First-principles data

r²SCAN predicts that VNbCS in R3m has a lowest optical phonon frequency at Γ (imaginary shown as negative) of 199.9 cm⁻¹.
PET-OMat-S (machine-learned potential) predicts that TiWRuC in P6_3mc has a lowest optical phonon frequency at Γ (imaginary shown as negative) of 45.88 cm⁻¹.
PET-OMAD-S (machine-learned potential) gives NaPb in P4/mmm a lowest optical phonon frequency at Γ (imaginary shown as negative) of 102.7 cm⁻¹.
PET-OMat-S (machine-learned potential) gives rock salt LaSe (+1% biaxial strain in the (001) plane) a lowest optical phonon frequency at Γ (imaginary shown as negative) of 165.7 cm⁻¹.